Formula, Space group, Functional, Remark, Maximum long-time d-shell magnetic moment in the paramagnetic phase [Bohr magnetons], Largest equal-time local magnetic moment of any d shell [Bohr magnetons]
Au5Pd6Fe, No. 65, PBEsol+DMFT, -, 2.999, 3.093
MnV3O8, No. 5, PBEsol+DMFT, not the ground state, 4.645, 4.684